Task: estimate the r2SCAN ΔSCF on r2SCAN+rVV10 geometries result for a surface W atom (bonded to H and 10 W; level with the adsorbate-free surface's top heavy atom; one of 3 alike) beside reacted SiH2 (split into Si (on W) and 2 × H (on W)) on clean W(110) surface (at a coverage of 0.88/nm²) (remark: its lab check passed, but had no case like this; other products may be lower).
Answer: E<sub>B</sub>(W 4f7/2) (E<sub>F</sub> = 0, calibrated to one experimental line) 31.18 eV, W 4f7/2 CLS relative to the substrate component -0.21 eV, initial-state contribution to the W 4f7/2 core-level shift relative to the substrate peak -0.08 eV and W 4f7/2 core-level shift from the substrate line (final-state part only) -0.13 eV

Q: What does HSE06 ΔSCF on r2SCAN+rVV10 geometries give for a W atom (in Cl3HW; bonded to H and 3 Cl, and to 2 O of the surface) of the adsorbed product of the step O-WCl4* + AlHMe2 → O-WHCl3* + AlMe2Cl (earlier: WCl5 binds at O-H and loses Cl as HCl) on α-cristobalite SiO2(101) with 4.9 single silanols per nm² (coverage 0.61 per nm²) (remark: its lab check passed, but had no case like this; its calibration, in a metal, may not carry over; the product may have lower forms; less sure, as electrons probably drifted into a level that the hole pulls down; about the mean of a spin-split line; less sure for a transition metal in a compound)?
A: The BE(W 4f7/2) relative to E<sub>vac</sub> of the surface prior to adsorption (single-line experimental calibration) is 40.82 eV.